Computed values

[MoCl3(OH)(H2O)2] species in an aqueous medium, octahedral, spin multiplicity 3 / ωB97M-V/SMD//B3LYP-D4 with no outer waters / HOMO energy: -9.069 eV / LUMO energy (may be a diffuse state): -1.250 eV / continuum solvation energy: -130.2 kJ/mol / dipole moment: 13.94 D
[Hf(C5H7O2)(OH)3(H2O)] species in an aqueous medium, distorted octahedral, singlet, ligand bound by 2 carbonyl O; ligand, in any protonation state: acetylacetonate / ωB97M-V/SMD//B3LYP-D4 with no outer waters / HOMO energy: -9.082 eV / LUMO energy (may be a diffuse state): 0.429 eV / continuum solvation energy: -139.5 kJ/mol / dipole moment: 12.83 D
[FeF(OH)(H2O)4]⁺(aq), geometry: octahedral, multiplicity: 6 / ωB97M-V/SMD//B3LYP-D4 with no outer waters / HOMO energy: -10.861 eV / LUMO energy (may be a diffuse state): -0.969 eV / continuum solvation energy: -423.8 kJ/mol / dipole moment (about the center of mass): 15.71 D
water-solvated HF, singlet / ωB97M-V/SMD//B3LYP-D4 with no outer waters / HOMO energy: -14.327 eV / LUMO energy (may be a diffuse state): 2.126 eV / continuum solvation energy: -17.9 kJ/mol / dipole moment: 2.17 D
[MnF6]3- in aqueous media, quintet complex with an octahedral structure / ωB97M-V/SMD//B3LYP-D4 with no outer waters / HOMO energy: -8.764 eV / LUMO energy (may be a diffuse state): 0.440 eV / continuum solvation energy: -1906.3 kJ/mol / dipole moment (about the center of mass): 0.02 D
aqueous [CrF4]²⁻, square planar, quintet / ωB97M-V/SMD//B3LYP-D4 with no outer waters / HOMO energy: -7.690 eV / LUMO energy (may be a diffuse state): 0.659 eV / continuum solvation energy: -903.2 kJ/mol / dipole moment (about the center of mass): 0.01 D
[VO(O2)(OH)2]- in aqueous media, roughly square pyramidal, singlet, ligand bound by 2 O; ligand, in any protonation state: peroxide / ωB97M-V/SMD//B3LYP-D4 with no outer waters / HOMO energy: -9.224 eV / LUMO energy (may be a diffuse state): 0.317 eV / continuum solvation energy: -276.7 kJ/mol / dipole moment (about the center of mass): 4.76 D
[ZrCl5(H2O)]- in aqueous media, S = 0 state in an octahedral environment / ωB97M-V/SMD//B3LYP-D4 with no outer waters / HOMO energy: -9.938 eV / LUMO energy (may be a diffuse state): 0.165 eV / continuum solvation energy: -224.4 kJ/mol / dipole moment (about the center of mass): 7.78 D
[ZnCl(OH)(H2O)2] species in an aqueous medium, distorted tetrahedral, singlet / ωB97M-V/SMD//B3LYP-D4 with no outer waters / HOMO energy: -10.181 eV / LUMO energy (may be a diffuse state): 0.670 eV / continuum solvation energy: -151.3 kJ/mol / dipole moment: 11.22 D
aqueous [Ni(S2O3)(H2O)5], octahedral, triplet, ligand bound by 1 S; ligand, in any protonation state: thiosulfate / ωB97M-V/SMD//B3LYP-D4 with no outer waters / HOMO energy: -8.632 eV / LUMO energy (may be a diffuse state): 0.485 eV / continuum solvation energy: -286.0 kJ/mol / dipole moment: 26.90 D
[Hf(C2H4NO2)(OH)4]- in aqueous media, distorted octahedral, singlet, ligand bound by 1 amine N and 1 carboxyl O; ligand, in any protonation state: glycinate / ωB97M-V/SMD//B3LYP-D4 with no outer waters / HOMO energy: -9.986 eV / LUMO energy (may be a diffuse state): 0.806 eV / continuum solvation energy: -328.4 kJ/mol / dipole moment (about the center of mass): 9.36 D
[Mo(OH)3(H2O)3] species in an aqueous medium, quartet state, octahedral geometry / ωB97M-V/SMD//B3LYP-D4 with no outer waters / HOMO energy: -7.239 eV / LUMO energy (may be a diffuse state): 0.509 eV / continuum solvation energy: -290.3 kJ/mol / dipole moment: 20.66 D
[Ru(NH3)3(H2O)3]²⁺ dissolved in water, S = 0 state in an octahedral environment / ωB97M-V/SMD//B3LYP-D4 with no outer waters / HOMO energy: -7.830 eV / LUMO energy (may be a diffuse state): 0.447 eV / continuum solvation energy: -841.2 kJ/mol / dipole moment (about the center of mass): 1.89 D
[Pb(C2H3N3)(H2O)5]²⁺ dissolved in water, distorted pentagonal pyramidal, singlet, ligand bound by 1 ring N, protonated at ring N; ligand, in any protonation state: 1,2,4-triazole / ωB97M-V/SMD//B3LYP-D4 with no outer waters / HOMO energy: -10.577 eV / LUMO energy (may be a diffuse state): 0.497 eV / continuum solvation energy: -852.4 kJ/mol / dipole moment (about the center of mass): 5.82 D
aqueous [TiO(OH)4]²⁻, distorted square pyramidal, singlet / ωB97M-V/SMD//B3LYP-D4 with no outer waters / HOMO energy: -9.568 eV / LUMO energy (may be a diffuse state): 0.931 eV / continuum solvation energy: -952.8 kJ/mol / dipole moment (about the center of mass): 0.62 D
[NbOF3(H2O)2] species in an aqueous medium, distorted octahedral, S = 0 / ωB97M-V/SMD//B3LYP-D4 with no outer waters / HOMO energy: -11.906 eV / LUMO energy (may be a diffuse state): 0.358 eV / continuum solvation energy: -132.2 kJ/mol / dipole moment: 12.58 D
[Si(C2H2O3)(OH)2(H2O)] species in an aqueous medium, trigonal bipyramidal, singlet, ligand bound by 1 alcohol O and 1 carboxyl O; ligand, in any protonation state: glycolate / ωB97M-V/SMD//B3LYP-D4 with no outer waters / HOMO energy: -10.445 eV / LUMO energy (may be a diffuse state): 0.641 eV / continuum solvation energy: -119.1 kJ/mol / dipole moment: 11.59 D
aqueous [Al(C4H5NO4)(H2O)3]⁺, octahedral, singlet, ligand bound by 1 amine N and 2 carboxyl O; ligand, in any protonation state: iminodiacetate / ωB97M-V/SMD//B3LYP-D4 with no outer waters / HOMO energy: -10.416 eV / LUMO energy (may be a diffuse state): 0.447 eV / continuum solvation energy: -445.8 kJ/mol / dipole moment (about the center of mass): 8.93 D
aqueous [Cu(C3H4N2)(OH)], linear, singlet, ligand bound by 1 ring N, protonated at ring N; ligand, in any protonation state: pyrazole / ωB97M-V/SMD//B3LYP-D4 with no outer waters / HOMO energy: -8.969 eV / LUMO energy (may be a diffuse state): 0.826 eV / continuum solvation energy: -90.6 kJ/mol / dipole moment: 11.09 D
aqueous [Ru(CH5N)(H2O)5]³⁺, octahedral, doublet, ligand bound by 1 amine N; ligand, in any protonation state: methylamine / ωB97M-V/SMD//B3LYP-D4 with no outer waters / HOMO energy: -10.667 eV / LUMO energy (may be a diffuse state): -1.700 eV / continuum solvation energy: -1914.8 kJ/mol / dipole moment (about the center of mass): 2.35 D
aqueous [Ni(OH)3(H2O)3]⁻, distorted octahedral, triplet / ωB97M-V/SMD//B3LYP-D4 with no outer waters / HOMO energy: -8.818 eV / LUMO energy (may be a diffuse state): 0.741 eV / continuum solvation energy: -334.9 kJ/mol / dipole moment (about the center of mass): 5.00 D
[Cu(OH)3(H2O)]- in aqueous media, square planar, doublet / ωB97M-V/SMD//B3LYP-D4 with no outer waters / HOMO energy: -8.860 eV / LUMO energy (may be a diffuse state): 0.600 eV / continuum solvation energy: -347.3 kJ/mol / dipole moment (about the center of mass): 5.60 D
aqueous [Cu(C6H4N3)(H2O)4]⁺, square pyramidal, doublet, ligand bound by 1 ring N; ligand, in any protonation state: benzotriazole / ωB97M-V/SMD//B3LYP-D4 with no outer waters / HOMO energy: -8.672 eV / LUMO energy (may be a diffuse state): -0.943 eV / continuum solvation energy: -330.1 kJ/mol / dipole moment (about the center of mass): 16.52 D
aqueous species FeCl3(OH)²⁻, tetrahedral, quintet / ωB97M-V/SMD//B3LYP-D4 with no outer waters / HOMO energy: -7.657 eV / LUMO energy (may be a diffuse state): 0.835 eV / continuum solvation energy: -750.0 kJ/mol / dipole moment (about the center of mass): 1.11 D